{"formula": "wurtzite AlN carrying Hf on the cation sublattice at 8.33% site occupancy and C on the anion sublattice at 8.33% site occupancy", "case": "fully relaxed, single Al44Hf4C4N44 SQS", "xc": "r2SCAN+rVV10", "volume per cation site [Å3]": 21.56, "c-to-a ratio": 1.558, "mean wurtzite internal parameter u": 0.3915}
{"formula": "Pt at the symmetric [1-210] tilt grain boundary with (10-12) boundary plane in hcp Ru", "case": "solute concentration at the boundary of 1 atom/0.69 nm²", "xc": "DFT-PBEsol", "remark": "only its sign in r2SCAN was checked against measurements", "change in Griffith work of interfacial separation per solute atom (Rice-Wang, negative if embrittling), solute at the energetically preferred site on either fracture surface [eV]": -0.62}
{"formula": "bare Mo(110)", "case": "reaction Ti(NMe2)4 → Ti(NMe2)3* + NMe2* (Ti(NMe2)4 = tetrakis(dimethylamido)titanium), 1.12 nm² cell, gas at 10 Pa", "xc": "transition-state theory on rev-vdW-DF2//r2SCAN+rVV10", "remark": "this method missed its lab check on sticking probabilities; with estimated vibrations", "decadic logarithm of the rate coefficient in s⁻¹ for reaction out of the adsorbed state at 250 °C": 8.5}
{"formula": "cubic InAs", "sg": "F-43m, No. 216", "case": "Cd_In, atoms exchanged with reservoirs of the pure elements", "xc": "r2SCAN+rVV10 with HSE06 band edges", "remark": "not checked against measurements", "formation energy (E_F = E_g/2) [eV]": 0.97, "stable charge state q at midgap E_F [e]": -1}